First-principles data

- Si(100)-(2×1):H with one H bonded to each Si of every dimer, band of the bend of CH bonded to two C and Hf (the 6th highest in wavenumber of 6 such; 3 modes per cell) at the reacting site after the step Si-H* + HfCp(NMe2)3 → Si-Hf(C5H5)(NMe2)2* + HNMe2, cell area 1.2 nm²: DFT (PBEsol) (remark: the product may have lower forms) ω_harm (intensity-weighted mean) 784 cm^-1
- amorphous SiO2 with 4.1 OH per nm², band of the O-H stretch of hydrogen-bonded OH bonded to Si (the 2nd highest in wavenumber of 3 such; one mode per cell) at the reacting site before the step O-H* + SiMe3Cl → O-SiMe3* + HCl, 1.5 nm² cell: DFT (PBEsol) (remark: such values missed their lab check in r2SCAN+rVV10; one small patch, and a learned potential made the glass) harmonic normal-mode frequency 3334 cm^-1